Calculated properties

DFT (PBEsol) gives Cd$_2$MgTe$_4$Zn (space group R3m, #160) a hole eff. mass (directional harmonic avg.) of 0.218 m₀. MS-PBEl gives CMoNTi (space group R3m, #160) a N(E) within ~0.2 eV of E$_F$ of 0.369 states/eV per atom and an average Fermi velocity of 5.497 10⁵ m/s. DFT (r2SCAN) predicts that C18H16N2O4 (space group P-1) (remark: doubtful) has a m$_e$* of 3.11 m₀. HISS predicts that As$_2$BaCrCu (space group I-4m2, #119) (moments aligned ↑↑↓) (remark: doubtful) has a magnetic energy difference ΔE vs. the FM-start calculation of 321.2 meV per Cr atom. HSE06+D3 predicts that Ne (space group P6$_3$/mmc, #194) (remark: doubtful: two programs disagree under rVV10) has a hole eff. mass (directional harmonic avg.) of 6.324 m₀. SevenNet-l3i5 (machine-learned potential) predicts that Hg$_4$Se$_4$TeZn (space group Imm2, #44) has a bulk modulus of 43 GPa. r2SCAN+SOC predicts that BiPd$_8$Sn$_2$ (space group C2/m, #12) ([100] axis strained uniaxially by +1.6%) has a N(E) within ~0.4 eV of E$_F$ of 0.427 states/eV per atom. DFT (PBEsol) predicts that IrSiU (space group Pnma, #62) (+1.5% (001) biaxial strain) has a N(E) within ~0.4 eV of E$_F$ of 1.741 states/eV per atom, a near-E$_F$ spin polarization of 42.16 %, a maximum local spin moment of 0.994 μ_B, an E$_{strain}$ of 4.473 meV/atom and a direction-averaged in-plane stress σ$_{ip}$ (positive for tension) of 2.684 GPa. DFT (PBEsol) predicts that SbScTe (space group P4/nmm, #129) has a formation energy of -0.92 eV per atom. DFT (r2SCAN) predicts that AgAuInPd$_2$ (space group R3m, #160) has a ρ of 12.10 g/cm3, a mean nearest-neighbour (NN) spacing of 2.786 Å, an a of 2.981 Å, a unit-cell edge length c of 33.84 Å and a mean distance between the palladium site and the 12 closest atoms of 2.890 Å. HSEsol+SOC gives intermetallic NbRu₅RhAl₅ (space group I-4m2, no. 119) a calculated VBM–CBM gap of 0.00 eV. DFT (r2SCAN) predicts that CuNbMo14 (space group Cmmm) has a V/N of 15.6 Å3/atom. DD-r2SCANH gives O$_8$TiZr$_3$ (space group P-43m, #215) (under 5 GPa) a calculated direct gap E$_g$,dir of 5.627 eV. r2SCAN+D3(BJ) predicts that In$_4$S$_2$Se$_3$Te (space group Pm, #6) has a photon energy at which the absorption coefficient reaches 10 μm⁻¹ of 2.215 eV, a reflectance at 589 nm of 29.98 %, a 589 nm refractive index of 3.368, an extinction coefficient at 589 nm of 0.401, a 193 nm refractive index of 1.974 and an extinction coefficient at 193 nm of 1.912. r2SCANh predicts that CdF$_6$Hf (space group P4/mmm, #123) (ordering with P4/mmm symmetry, 67% of pairs unlike) has a median of the energy distribution of optical transitions of 13.91 eV. WC predicts that Cd2PtSSe2 (space group P-3m1) has a N(E) within ~0.2 eV of E$_F$ of 0.326 states/eV per atom. HLE17 predicts that C40 Si$_2$Ti (under 4.5 GPa) has a N(E) within ~0.2 eV of E$_F$ of 0.428 states/eV per atom. DFT (PBEsol) gives S$_3$Sc$_2$ (space group Fddd, #70) (+1.2% (001) biaxial strain) (remark: doubtful) a m$_e$* of 0.43 m₀. rev-vdW-DF2 gives SiP2O6F2 (space group P-3) a V/N of 11.5 Å3/atom. hybrid DFT (HSE06) gives AgO$_4$TaZn (space group I-4, #82) a calculated VBM–CBM gap of 3.55 eV. DFT (PBEsol) predicts that NiS$_6$Ti$_3$ (space group R-3, #148) (+0.8% (0001) biaxial strain) has a calculated VBM–CBM gap of 0.00 eV. In the lab, unstrained Ni0.3333TiS2 (alloy) shows a band gap of 0 eV (a metal, no gap). DFT (PBEsol) gives Cr$_2$O$_5$Pb (space group P2$_1$/m, #11) (remark: not the ground state) a lowest ω$_{opt}$(Γ) (< 0 if imaginary) of 42.53 cm^-1. r2SCAN+SOC gives AgS$_2$Te (space group Pmn2$_1$, #31) (remark: doubtful: the average over energy may be far from the value at the Fermi level itself, and can even change the other way) a N(E) within ~0.2 eV of E$_F$ of 0.186 states/eV per atom. DFT (PBEsol) predicts that wurtzite BP has a calculated VBM–CBM gap of 0.82 eV. Experimentally, BP (F-43m) has a band gap of 2.02 eV. ωB97X predicts that As$_2$Se$_5$Sn$_2$ (space group P-3m1, #164) (ordering with P-3m1 symmetry, 14% of pairs unlike) (remark: doubtful: it includes the strain energy of another functional's geometry) has an E − E(P-3m1 order, 29% unlike pairs) of -75.72 meV/atom. hybrid DFT (HSE06) gives Pt3CuAl2 (space group P3m1) (on the lattice of Ni3CuAl2) a N(E) within ~0.2 eV of E$_F$ of 0.309 states/eV per atom. hybrid DFT (HSE06) gives C4GeSi7 (space group P3m1) a calculated VBM–CBM gap of 0.00 eV. rVV10 predicts that C6H8N2O2S (space group P21/c) (remark: doubtful) has a hole eff. mass (directional harmonic avg.) of 4.151 m₀. DFT-LDA gives Br$_4$Cl$_2$CsLiTe (space group C2, #5) (remark: doubtful) a hole eff. mass (directional harmonic avg.) of 8.491 m₀. SevenNet-0 (machine-learned potential) predicts that CsNa$_3$S$_2$ (space group P-4m2, #115) (remark: without LO-TO splitting) has a maximum zone-center phonon frequency (no LO-TO splitting) of 194 cm^-1. DFT (r2SCAN) gives ordered HgS₀.₂₅Se₀.₂₅Te₀.₅ (space group No. 42) an a of 8.963 Å, a unit-cell edge length b of 8.967 Å, a unit-cell edge length c of 12.59 Å, a ρ of 7.671 g/cm3 and a mean nearest-neighbour (NN) spacing of 2.675 Å. PET-OMat-S (machine-learned potential) gives TaNbTi4Mo2 (space group P-4m2) (remark: without LO-TO splitting) a maximum zone-center phonon frequency (no LO-TO splitting) of 224 cm^-1.